Computed values

## RbScSe2 in P-3m1
DFT-PBEsol results
bulk modulus B: 43 GPa

## AlScInN₃ in P2/m
DFT-HSE06 results
E_form: -0.90 eV atom⁻¹

## Ga2InN2Sb in Cm
PET-OMat-S (machine-learned potential) results
average volume per atom: 17.8 Å^3/atom

## CdAlPSe in R3m
DFT (LDA) results
lowest zone-center optical phonon frequency (negative if imaginary): 62.33 cm^-1

## silicon monophosphide (SiP) in R3m, 4 GPa
r2SCAN+D3(BJ) results
lattice constant a: 3.465 Å
lattice constant c: 21.41 Å
calculated density: 2.644 g/cm^3
average nearest-neighbor distance: 2.233 Å
shortest P nearest-neighbour distance: 2.232 Å
longest P–X distance (X = first-shell neighbor): 2.234 Å
experiment: SiP (Cmc21) at ambient pressure: density 2.4 g/cm³ (powder)

## Ge₄SSeTe₂ in R3m, 1.5 GPa
MS2 results
calculated bandgap: 0.32 eV

## SrGaAlS4 in P4/nbm
HLE16 results
reciprocal of the direction-averaged inverse hole effective mass: 1.225 m₀

## Cs₂AgTaSe₄ in Fddd
DFT-r2SCAN results
remark: without LO-TO splitting
highest phonon wavenumber at q = 0 (without LO–TO splitting): 282 cm^-1

## Cd₆S₄TeSe in Cm
DFT-r2SCAN results
average high-frequency dielectric constant: 5.947
orientationally averaged refractive index in the long-wavelength limit: 2.439

## HgBiOS in C2
DFT-PBEsol results
reciprocal of the direction-averaged inverse hole effective mass: 1.067 m₀
arithmetic mean of the Voigt and Reuss shear moduli: 19.96 GPa
E_Hill: 50.98 GPa
isotropic Poisson ratio (VRH): 0.277
isotropic aggregate VP: 2.662 km/s

## Nb₂Mn₃Ge in R3̄m
PBEsol+SOC results
calculated bandgap: 0.00 eV

## GeSn₃S₇Se in P3m1
mTASK results
reciprocal of the direction-averaged inverse hole effective mass: 0.539 m₀

## TiSi₃O₈ in P2/m
PET-OMAD-S (machine-learned potential) results
remark: without LO-TO splitting
highest phonon wavenumber at q = 0 (without LO–TO splitting): 914 cm^-1

## Al₂Se₂Te in I4₁md, 4 GPa
DFT-PBEsol results
lowest zone-center optical phonon frequency (negative if imaginary): 40.62 cm^-1
orientation-averaged phonon thermal conductivity at 300 K: 2.456 W m⁻¹ K⁻¹
lattice thermal conductivity perpendicular to the c axis at 300 K: 2.488 W m⁻¹ K⁻¹
c-axis lattice thermal conductivity at 300 K: 2.393 W m⁻¹ K⁻¹
average κL at 300 K (isotopically pure): 2.497 W m⁻¹ K⁻¹

## Ba₂SrZnS₄ in P2/m
DFT-r2SCAN results
CBM effective mass: 0.26 m₀

## Mg₂Cd₃S₅ in R3̄m
AM05 results
calculated direct gap Eg,dir: 1.266 eV

## AgInSe2 in P3m1
DFT (LDA) results
electronic density of states near the Fermi level (within about 0.2 eV): 0.202 states/eV per atom

## CdHgZn₂Se₄ in Cm
DFT-HSE06 results
calculated direct gap Eg,dir: 1.292 eV

## MgAgP in P4/nmm
DFT-PBEsol results
elastic tensor component C44: 39.23 GPa
isotropic Poisson ratio (VRH): 0.319
isotropic aggregate VP: 5.104 km/s
vt (polycrystal): 2.632 km/s
ΘD (elastic): 339.2 K

## AgMg2Ga in R3m
DFT-PBEsol results
Fermi velocity averaged over the Fermi surface: 8.517 10⁵ m/s
arithmetic mean of the Voigt and Reuss shear moduli: 24.07 GPa
E_Hill: 63.43 GPa
elastic tensor component C11: 80.53 GPa
elastic tensor component C12: 48.25 GPa
elastic tensor component C13: 34.45 GPa

## Zr3BN in R32
DFT-PBEsol results
bulk modulus B: 170 GPa

## CaMg₃Ge₈ in R3̄m
AM05 results
average volume per atom: 21.6 Å^3/atom

## Zr4Ta4Ag3Au in I4mm
EAM (force field) results
remark: doubtful: it relaxed to a cell whose proportions differ from the given one's by over 8%
arithmetic mean of the Voigt and Reuss shear moduli: 41.61 GPa
E_Hill: 113.0 GPa
highest Gamma-point phonon wavenumber of the calculated cell: 180.8 cm^-1
alloy formation enthalpy from the P4/nmm parent compounds ZrTaAg and ZrTaAu: -4.476 meV per atom
isotropic Poisson ratio (VRH): 0.358
isotropic aggregate VP: 4.072 km/s

## Nb₆V₄CrFe in C2/m
DFT-PBEsol results
electronic density of states near the Fermi level (within about 0.4 eV): 1.231 states/eV per atom
arithmetic mean of the Voigt and Reuss shear moduli: 29.94 GPa
E_Hill: 85.53 GPa
highest Gamma-point phonon wavenumber of the calculated cell: 271.6 cm^-1
alloy formation enthalpy from the Cmmm parent compounds Nb₃V₂Cr and Nb₃V₂Fe: -2.428 meV per atom
isotropic Poisson ratio (VRH): 0.428

## Li₆PO₅I in F4̄3m
DFT-PBEsol results
average volume per atom: 11.4 Å^3/atom

## Cs₂PdF₆ in P3̄m1, 5 GPa
WC results
calculated bandgap: 2.27 eV

## Sr2NH in P-3m1
r2SCAN+D3(BJ) results
average volume per atom: 19.3 Å^3/atom

## Mg₄Cu₃AgSb₄ in P4̄3m
DFT-PBEsol results
isotropic aggregate VP: 4.429 km/s
vt (polycrystal): 2.377 km/s
ΘD (elastic): 289.7 K

## AgTlSe2O8 in C2/m
MS2 results
remark: doubtful: it includes the strain energy of another functional's geometry
E_form: -0.64 eV atom⁻¹

## Ti in P6/mmm, +2.4% uniaxial strain along [1-100], other dimensions held
DFT-PBEsol results
remark: without LO-TO splitting
highest phonon wavenumber at q = 0 (without LO–TO splitting): 220 cm^-1

## Cs₂Ag₂HfSe₂S₂ in C2
DFT-HSE06 results
E_form: -1.16 eV atom⁻¹

## Cd₃ZnSe₄ in Amm2, +3.6% shear, axes [010] and [100]
DFT (LDA) results
E_strain: 1.142 meV per atom
τ_shear: 0.392 GPa